Calculated properties

| Formula | Theory | Remark | Distance to the nearest Ta atom (at its lowest site) [Å] | Height above the clean surface's outermost atom (at its lowest site) [Å] | Bader charge (at its lowest site) [e] | Magnitude of its Hirshfeld spin moment (at its lowest site) [μB] |
|---|---|---|---|---|---|---|
| isolated Ru adatom on Ta(110) whose top layer contains Sn at a fraction of 1/4 | r2SCAN+rVV10 | the added element's arrangement is assumed | 2.46 | 1.27 | -0.89 | 0.00 |
| single Cu adatom on one layer of pseudomorphic Ta on Mo(110) | r2SCAN+rVV10 | the added element's arrangement is assumed | 2.55 | 1.97 | -0.41 | 0.00 |